With r²SCAN+rVV10, we obtain for the (100) O$_{4}$PdRu surface (Cmmm) (9.5-Å-thick slab) a calculated band-gap energy of 0.00 eV.
With HSE06, we obtain for the (101) Be$_{2}$P$_{2}$Sr surface (I4/mmm) (10.5-Å-thick slab) a calculated band-gap energy of 1.51 eV.
Calculations on HfMnRuTi (F$\bar{4}$3m) with PBEsol+DMFT yield a calculated band-gap energy of 0.00 eV.
Calculations on CoGeTiZr (Pmc2$_{1}$) with HSE06 yield a calculated band-gap energy of 0.00 eV.